Computed values

| Compound | Space group | System | Method | Remark | Result |
|---|---|---|---|---|---|
| intermetallic Ag₂Au₆Sn | #44 | - | vdW-DF2 | - | DOS near E_F (about ±0.4 eV) 0.330 states/eV per atom; energy of mixing ΔE_mix (reference states: Au₈Sn and Ag₈Sn, both in space group I4/mmm) -26.89 meV atom⁻¹ |
| indium gallium aluminum antimonide (In₃Ga₃AlSb₇) | #8 | Cd-for-In substitution (site 2 of 3), sublattice concentration 1/9 | BEEF-vdW | - | substitutional energy 0.40 eV |
| intermetallic TaMoRuPt | #47 | - | SevenNet-0 (machine-learned potential) | - | volume 15.8 Å3/atom |
| intermetallic ZrCu₂Zn | #225 | neutral vacancy on the Zr sublattice, 32 atoms per supercell, pure elements as reference | r²SCAN | - | formation energy E_f 1.89 eV |
| titanium selenide (Ti₂Se₃) | #11 | neutral Ti interstitial, 30-atom host supercell | HSE | - | DOS near E_F (about ±0.4 eV) 0.416 states/eV per atom |
| barium magnesium aluminum arsenide (Ba₂MgAl₂As₄) | #12 | neutral vacancy on the As sublattice (3-fold site), 36 atoms per supercell, pure elements as reference | SevenNet-0 (machine-learned potential) | - | formation energy E_f 2.08 eV |
| intermetallic Mg₃Pb₃Cu₄In₄ | #12 | - | PET-OMat-S (machine-learned potential) | - | volume 21.9 Å3/atom |
| intermetallic CoAl (001) surface | #198 | 4.5 Å thick film | PET-OMat-S (machine-learned potential) | - | surface energy σ 1.74 J/m2 |
| intermetallic Mg₅In₆Ga (001) surface | #71 | 13.5 Å thick film | GGA-PBEsol | - | work function Φ 3.99 eV |
| palladium telluride (Pd₂Te₃) | #164 | - | TM | - | DOS near E_F (about ±0.4 eV) 0.524 states/eV per atom |
| La2Ti2SiO9 | C2/m | V substituting for Ti (site 1 of 2), 1 in 4 | PBEsol+SOC | doubtful | net spin magnetic moment per cell 0.997 μB |
| intermetallic MoNi₉Al₂ | #123 | Fe-for-Ni substitution (site 3 of 4), sublattice concentration 1/36 | GGA-PBEsol | - | substitutional energy 0.76 eV |
| cesium potassium osmium oxide (Cs₂K₂OsO₄) | #12 | (010) slab, 6.4 Å thick film | r²SCAN | - | E_vac − E_CBM 0.85 eV |
| Zr2Ge | I4/mcm | - | MACE-MPA-0 (machine-learned potential) | - | elastic stiffness coefficient c44 87.14 GPa; ν_H 0.233; longitudinal wave velocity of the polycrystalline aggregate 5.519 km/s; isotropic aggregate V_S 3.255 km/s; Debye temperature Θ_D from the average sound velocity 394.6 K |
| ScPb2BiO6 | P21/c | - | HLE17 | - | calculated energy separation between the highest filled and lowest empty states 1.316 eV |
| AlZnCuY₃Mg₃ | #174 | neutral Al-on-Mg antisite defect, 27 atoms per supercell, pure elements as reference | GGA-PBEsol | - | formation energy E_f -0.62 eV |
| copper manganese telluride (Cu₄MnTe₄) | #121 | - | r²SCAN | - | lattice parameter along the a axis 5.924 angstrom; length of lattice vector c 12.00 angstrom |
| lanthanum nickel platinum oxide (La₂NiPtO₆) | #14 | (010) slab, 5.7 Å thick film | HSE | - | ionization potential 6.08 eV |
| In₈Rh₄Ir₂SrBa | #10 | - | GGA-PBEsol | - | longitudinal wave velocity of the polycrystalline aggregate 3.769 km/s; isotropic aggregate V_S 2.118 km/s; Debye temperature Θ_D from the average sound velocity 252.2 K |
| Cs2CaCdI6 | - | (10-10) film, about 7 Å thick, with Cl for the outermost I | GGA-PBEsol | - | E_vac − E_CBM 2.54 eV |
| lanthanum lutetium niobium oxide (La₂LuNbO₇) | #40 | - | GGA-PBEsol | - | formation energy from the elements -3.42 eV/atom |
| tantalum molybdenum sulfide (Ta₂Mo₃S₁₀) | - | atomically thin sheet | r2SCAN+D3(BJ)-ATM | - | work function Φ 6.02 eV |
| GaAgNaBO₄ | #82 | - | TASK | doubtful | direction-averaged hole mass m_h (harmonic mean) 1.747 m_e |
| calcium iron iridium phosphide (CaFeIrP₂) | #119 | - | GGA-PBEsol | - | lattice parameter along the a axis 3.899 angstrom; length of lattice vector c 9.680 angstrom; density 7.900 g/cm³; mean distance to the closest neighbouring atom 2.435 angstrom; smallest interatomic separation 2.290 angstrom |